We ran r2SCAN meta-GGA on the (21-30) surface of Ti10GaSb6 in P-31m and found that its specific surface energy is 1.25 J m-2. We ran DFT (PBEsol) on Pa4Ge3 (310) in I-43d, No. 220 and found that its specific surface energy is 1.50 J m-2. We ran r2SCAN meta-GGA on the (114) surface of Ca3Mg8RuRh3 in I4/mmm (remark: perhaps lowered by a distortion) and found that its specific surface energy is 1.02 J m-2. When Pt2AgCd (10-11) in R-3m, No. 166 is calculated with r2SCAN+rVV10, the specific surface energy is 1.30 J m-2. When the (001) surface of TiGeF6 in P-1 is calculated with r2SCAN meta-GGA, the specific surface energy is 0.05 J m-2. When K2Na13 (101) in P4_2/mnm, No. 136 is calculated with r2SCAN meta-GGA, the specific surface energy is 0.20 J m-2. We ran r2SCAN meta-GGA on Sr2Zn3In5 (021) in Ibam, No. 72 and found that its specific surface energy is 0.74 J m-2. We ran r2SCAN meta-GGA on Ta6Co8Be15 (111) in Fm-3m, No. 225 (NM calculation) and found that its specific surface energy is 2.85 J m-2. We ran r2SCAN+rVV10 on KLaTeSe (10-17) in R3m, No. 160 and found that its specific surface energy is 0.47 J m-2. When Mg2AsCl (101) in I-42d, No. 122 is calculated with r2SCAN+rVV10 (remark: perhaps lowered by a distortion), the specific surface energy is 0.58 J m-2. We ran r2SCAN+rVV10 on Ca4P2O (100) in I-42d, No. 122 and found that its specific surface energy is 0.62 J m-2. When Tl3Sc5O12 (111) in P1, No. 1 is calculated with r2SCAN meta-GGA, the specific surface energy is 0.87 J m-2.